We ran PBEsol on the magnesium zinc aluminum telluride MgZnAl4Te8 (No. 216) (remark: without LO-TO splitting) and found that its top zone-centre optical mode is 324 1/cm.
When Hf2MoCN2 (No. 156) is calculated with r²SCAN, the density of states within about 0.2 eV of the Fermi energy is 0.333 states/eV per atom.